Si in Fd-3m, interstitial molybdenum atom at a 90° Shockley partial dislocation, Burgers vector 1/6⟨112⟩, line along ⟨110⟩, glide plane (111), core structure: glide set, with the double-period reconstruction, one defect per 15.4 Å of line; r²SCAN (remark: this method missed its lab check); segregation energy to the dislocation with E_F at VBM + 0.07 eV, sign chosen so that positive means attraction: 0.40 eV; segregation energy to the dislocation with E_F at VBM + 0.59 eV, sign chosen so that positive means attraction: 0.39 eV